* tetragonal Pt5GeSb [P4/mmm]: r2SCAN density of states at the Fermi level 0.58 per eV per atom
* tetragonal Zr2NbGa [P4/mmm]: r2SCAN density of states at the Fermi level 1.11 per eV per atom